Computed values

compound	functional	minimum interfacial distance [Å]	interface dipole barrier [eV]
Cu(111) [Fm-3m] deposited on NdPO4(010) [P21/c], lattice match 2	r2SCAN+rVV10	2.09	0.650
RuAl(100) [Pm-3m] deposited on PtP2(100) [Pa-3]	r2SCAN+rVV10	2.21	-0.911